Calculated properties

Within HSE06 ΔSCF on r2SCAN+rVV10 geometries, a C atom (bonded to 2 H and 2 C; the lower in binding energy of 2 such) of intact adsorbed BuSH on dried non-crystalline SiO2 with strained, surface-exposed Si and free OH at an areal density of 1.4 nm⁻² (adsorption density 0.69 nm⁻²) (remark: its lab check passed, but had no case like this; one small patch, and a learned potential made the glass; the surface is metastable, as it has a lower form) is found to have a core-level C 1s binding energy (from the vacuum level of the adsorbate-free surface, calibrated to one measured line) of 290.76 eV.